First-principles data

According to Meep, on r2SCAN, ErMn$_3$Fe$_3$Sn$_6$ (P6mm) has a wire-grid polarisation extinction ratio for 365 nm light of 31.9 dB and an optical transmission through the wire-grid polarizer (WGP) at 365 nm of 65 %.

According to Meep, on r2SCAN with the gap of HSE06, BaZn2Sb2 (Pnma) has a wire-grid polarisation extinction ratio for 365 nm light of 41.0 dB and an optical transmission through the wire-grid polarizer (WGP) at 365 nm of 63 %.

At the Meep, on r2SCAN+rVV10 level, Ba$_3$Ge$_2$N$_2$ (P2$_1$/m) shows a wire-grid polarisation extinction ratio for 365 nm light of 17.4 dB and an optical transmission through the wire-grid polarizer (WGP) at 365 nm of 69 %.

According to Meep, on r2SCAN with the gap of HSE06, β-BiFeO3 (Pnma) has a wire-grid polarisation extinction ratio for 365 nm light of 10.4 dB and an optical transmission through the wire-grid polarizer (WGP) at 365 nm of 81 %.